formula, space group, method, heat of formation [eV per atom]
MgAg2SiSSe3, Cm, MACE-MPA-0 (machine-learned potential), -0.5